First-principles data

According to HSE12s, TaCoNiSi3 (R3m) (remark: doubtful: the gap is so narrow that the bands may be crossed or inverted) has a computed direct band gap of 1.159 eV. At the r2SCAN level, the (010) surface plane of orthorhombic ordered CdS₀.₆Se₀.₄ (Imm2) (10.5 Å film) shows a γ_surf of 0.38 J m-2. At the HSE06 level, a Hf atom occupying a Zr lattice site (next to 4 Sc and 8 Zr) in tetragonal Sc₄Zr₅ (I4/mmm) (1 in 15) shows a density of electronic states g(E) within roughly 0.4 eV on either side of the Fermi level of 1.002 states/eV per atom. At the PBEsol level, monoclinic Be₂Ge₄MgN₈Zn (Pm) (remark: doubtful: two programs disagree under PBEsol) shows a formation energy of -0.54 eV atom⁻¹. According to r2SCAN, the (010) surface plane of monoclinic BaCaFeN₂ (C2/m) (4.9 Å film) (remark: not the ground state) has an ionization potential (IP) of 2.60 eV. At the r2SCAN level, an As atom occupying an O lattice site (next to 1 Mg and 3 Nb) in trigonal Mg₃Nb₆O₁₁ (P-3m1) (1 in 22) shows a substitutional energy of 6.25 eV. At the PBEsol level, a Pb atom occupying an Ag lattice site in monoclinic Ag₂F₆Mn (C2/m) (1 in 6) shows an a of 5.429 angstrom, a lattice parameter b of 9.372 angstrom, a unit-cell parameter c of 4.898 angstrom, a mean distance between the dopant and its 6 nearest neighbours of 2.437 angstrom and a change in average atomic volume of 2.721 %. At the HSE06 level, the (10-10) surface of AgAl5 (P-3m1) (5.0 Å film) shows a density of electronic states g(E) within roughly 0.2 eV on either side of the Fermi level of 0.330 states/eV per atom. According to LDA, the (010) surface plane of monoclinic CSe₅Y₆ (C2/m) (11.9 Å film) has a density of electronic states g(E) within roughly 0.2 eV on either side of the Fermi level of 0.628 states/eV per atom. According to HSE06, a neutral missing Au atom (site 3 of 3) in tetragonal AgAu₅ (P4/mmm) (24-atom cell, Ag-rich) (remark: doubtful: it includes the strain energy of another functional's geometry) has an E_f of 0.65 eV. At the r2SCAN+SOC level, the (100) surface plane of tetragonal AsCuHfSi (P4/nmm) (5.4 Å film) shows a γ_surf of 1.92 J m-2. At the HSE06 level, a neutral Pb-on-Te antisite (site 2 of 3) in tetragonal Pb₇SeTe₆ (I4/mmm) (28-atom cell, from the pure elements) (remark: doubtful: it includes the strain energy of another functional's geometry) shows an E_f of 1.87 eV.